{"formula": "SnGeSeTe", "sg": "R3m", "case": "neutral point defect Te_Sn, 28-atom supercell, referenced to the pure elements", "xc": "MACE-MPA-0 (machine-learned potential)", "defect formation energy [eV]": 1.24}
{"formula": "yttrium iron palladium silicide (YFePdSi2)", "sg": "I-4m2", "case": "(100)-oriented surface, slab thickness = 7.9 Å", "xc": "HISS", "net magnetization [μB per atom]": 0.47}
{"formula": "Ga6AlPAs6", "sg": "R3m", "case": "neutral point defect Vac_Ga (site 6 of 6), 42-atom supercell, referenced to the pure elements", "xc": "HSE06", "remark": "doubtful: it includes the strain energy of another functional's geometry", "defect formation energy [eV]": 4.24}
{"formula": "Ca3Sn intermetallic", "sg": "P63/m", "case": "(10-11)-oriented surface, slab thickness = 12.4 Å", "xc": "r²SCAN+D3(BJ)", "calculated energy gap [eV]": 0.00}
{"formula": "Ni3Ag7Cu2Sn4 intermetallic", "sg": "Pm", "case": "point defect Co_Cu (next to 4 Ag, 4 Ni and 4 Sn), 1 of 4 replaced", "xc": "r2SCAN", "average DOS within approximately ±0.4 eV of the Fermi level [states/eV per atom]": 0.397, "spin polarization P close to the Fermi level [%]": -5.21, "total spin moment per cell [μB]": 2.132, "largest local magnetic moment (spin contribution) [μB]": 1.870}
{"formula": "Cd7Se2Te5", "sg": "R3m", "case": "point defect Au_Cd (site 4 of 7), 1 of 21 replaced", "xc": "HSE06", "remark": "doubtful", "total spin moment per cell [μB]": 0.000, "largest local magnetic moment (spin contribution) [μB]": 0.000}
{"formula": "strontium calcium zirconium oxide (Sr3CaZr4O12)", "sg": "P-42m", "xc": "rigid-ion Morse (force field)", "highest phonon frequency at q = 0 for the cell used in the calculation [1/cm]": 948.0}
{"formula": "ScZn2Ga2 intermetallic", "sg": "I4/mmm", "case": "(100)-oriented surface, slab thickness = 5.9 Å", "xc": "WC", "work function [eV]": 4.35}